DFT results

1. orthorhombic selenium(II) bromide (Fdd2): r2SCAN+rVV10 Br EFG V_zz 70.71 10²¹ V/m², EFG asymmetry parameter η at Br 0.37, NQR transition frequency ν(⁷⁹Br) 269.7 MHz, ⁷⁹Br nuclear quadrupole coupling constant 527.8 MHz
2. tetragonal ThGeS (I4/mmm), wavelength: 633, thickness: 10: r2SCAN+rVV10, for the best-conducting or the mean polarisation E_pl of the lowest plasmon mode (best-conducting or average polarization) 17.55 eV
3. trigonal rubidium indium molybdate (P-3): DD-r2SCANH with spin-orbit coupling DD-r2SCANH minimum direct gap minus fundamental gap 0.13 eV
4. P2S3 (C2): r2SCAN+D4 calculated band gap 1.98 eV
5. tetragonal TlInAs2 (P-4m2): r2SCAN+rVV10 crystallographic density D_x 6.68 g/cm3, ΔE vs. competing phases 51 meV/atom, atomisation energy per atom 2.91 eV per atom, density of states at the Fermi level 0.00 per eV per atom
6. tetragonal lead zirconate titanate 50/50 (I4mm): an optimally tuned hybrid (PBE-based) optimally tuned short-range exact-exchange fraction 19.5 %, quadratic spread of the Wannier function used to tune the functional 1.87 Å²
7. tetragonal Tl4SnS3 (I4cm): r2SCAN+rVV10 heat of formation -0.41 eV per atom
8. Sc3Ir3SnP2 (P-62m): r²SCAN heat of formation -1.16 eV per atom
9. orthorhombic magnesium indate (Imma): HSE06 heat of formation -1.94 eV per atom
10. orthorhombic ZrAuAl (Pnma): r²SCAN net transport spin polarization along the majority-spin direction 12 %, smallest unscreened plasma frequency for any polarisation direction 2.78 eV, largest plasma energy ħω_p along any direction 3.58 eV, resistivity–mean free path product 20.8 10⁻¹⁶ Ω m², ρ × λ (best axis) 16.5 10⁻¹⁶ Ω m², worst-axis ρλ product 25.2 10⁻¹⁶ Ω m²
11. rhombohedral Zn2AsPSe6 (R3): HSE06 calculated minimum direct band gap 2.08 eV
12. BaTh2Sb4Te2 (I4/mmm): r2SCAN+rVV10 crystallographic density D_x 7.67 g/cm3, ΔE vs. competing phases 80 meV/atom, atomisation energy per atom 4.57 eV per atom, density of states at the Fermi level 0.29 per eV per atom
13. hexagonal CsVBr3 (P63/mmc): r2SCAN+U+rVV10 largest atomic magnetic moment 2.54 Bohr magnetons, J_s 0.00 T, energetic preference for ferromagnetism over the lowest-lying alternative ordering -90 meV per magnetic atom [observed: ordered moment = 1.87 μB (CsNiCl3 type, for V, neutron diffraction)]
14. rhombohedral Li3Sn (R-3m): r²SCAN mean atomic volume 17.9 Å³/atom
15. rhombohedral BiClF2 (R3m): vdW-DF-cx, at 0 K, by one route P_sp 16.2 μC/cm2
16. full-Heusler MgPd2Sb: r²SCAN fraction of incident solar radiation absorbed by a flat surface 43 %, plasmonic quality factor −ε_1/ε_2 at 633 nm 0.00, reflectivity at 633 nm 39 %, visible light transmittance of a film 10 nm thick 27 %, reflectance difference between polarizations at 633 nm 0 points